When the first transition state in the aqueous cleavage of the Si-H bond of Si(CH3)3-H (a cluster model of hydrogen-rich SiC or SiCO) by F⁻ (3 further explicit waters, etchant at 1 mol/L, associative path; at this point: Si-F forms) is calculated with ωB97M-V/SMD//B3LYP-D4, the Wiberg bond order (WBO) of the silicon–hydrogen bond to the leaving group is 0.72, the partial charge on the central Si from IAO population analysis is 1.27 e, the IAO partial charge of the leaving hydrogen atom is -0.32 e and the Wiberg bond index (WBI) for the incipient Si–F bond is 0.20.
We ran ωB97M-V/SMD//B3LYP-D4 on the transition state in the aqueous oxidation of the Si-H bond of Si-H on the dimer of a nine-atom cage cut from Si(100) and capped with H (a cluster model of silicon) by H2O2 with HCl (3 further explicit waters, etchant at 1 mol/L, its parts already together, one-step oxidation; at this point: Si-O forms, H-O forms, Si-H breaks, O-O breaks and H transfer) (remark: probably too high, as this functional overestimates saddles with a long O-O bond) and found that its Wiberg bond order (WBO) of the silicon–hydrogen bond to the leaving group is 0.68, its partial charge on the central Si from IAO population analysis is 0.09 e, its IAO partial charge of the leaving hydrogen atom is 0.00 e and its Wiberg bond index (WBI) for the incipient Si–O bond is 0.11.
We ran ωB97M-V/SMD//B3LYP-D4 on the first transition state in the aqueous cleavage of the Si-H bond of Si(OSiH3)(SiH3)2-H (a cluster model of silicon's native oxide) by HF2⁻ with NH4⁺ (3 further explicit waters, etchant at 1 mol/L, its parts already together, associative path; at this point: Si-F forms and 2 H transfers) and found that its Wiberg bond order (WBO) of the silicon–hydrogen bond to the leaving group is 0.93, its partial charge on the central Si from IAO population analysis is 0.65 e, its IAO partial charge of the leaving hydrogen atom is -0.14 e and its Wiberg bond index (WBI) for the incipient Si–F bond is 0.09.
We ran ωB97M-V/SMD//B3LYP-D4 on the first transition state in the aqueous oxidation of the Si-H bond of SiH(OH)2-H by HO2⁻ (3 further explicit waters, etchant at 1 mol/L, multistep oxidation; at this point: Si-O forms) and found that its Wiberg bond order (WBO) of the silicon–hydrogen bond to the leaving group is 0.82, its partial charge on the central Si from IAO population analysis is 1.35 e, its IAO partial charge of the leaving hydrogen atom is -0.25 e and its Wiberg bond index (WBI) for the incipient Si–O bond is 0.22.
We ran ωB97M-V/SMD//B3LYP-D4 on the second transition state in the aqueous oxidation of the Si-H bond of Si(SiH3)(OH)2-H (a cluster model of silicon) by H2O2 with F⁻ (3 further explicit waters, etchant at 1 mol/L, its parts already together, multistep oxidation; at this point: H-O forms, Si-H breaks, O-O breaks and 2 H transfers) (remark: probably too high, as this functional overestimates saddles with a long O-O bond) and found that its Wiberg bond order (WBO) of the silicon–hydrogen bond to the leaving group is 0.53, its partial charge on the central Si from IAO population analysis is 1.33 e and its IAO partial charge of the leaving hydrogen atom is -0.18 e.
When the first transition state in the aqueous oxidation of the Si-H bond of Si(SiH3)F2-H (a cluster model of silicon) by H2O2 with NH3 (3 further explicit waters, etchant at 1 mol/L, its parts already together, multistep oxidation; at this point: Si-O forms and H transfer) is calculated with ωB97M-V/SMD//B3LYP-D4, the Wiberg bond order (WBO) of the silicon–hydrogen bond to the leaving group is 0.87, the partial charge on the central Si from IAO population analysis is 1.28 e, the IAO partial charge of the leaving hydrogen atom is -0.18 e and the Wiberg bond index (WBI) for the incipient Si–O bond is 0.20.
We ran ωB97M-V/SMD//B3LYP-D4 on the second transition state in the aqueous oxidation of the Si-H bond of Si(SiH3)F2-H (a cluster model of silicon) by peracetic acid with HF (3 further explicit waters, etchant at 1 mol/L, its parts already together, multistep oxidation; at this point: H-O forms, Si-H breaks, O-O breaks and H transfer) and found that its Wiberg bond order (WBO) of the silicon–hydrogen bond to the leaving group is 0.59, its partial charge on the central Si from IAO population analysis is 1.38 e and its IAO partial charge of the leaving hydrogen atom is -0.20 e.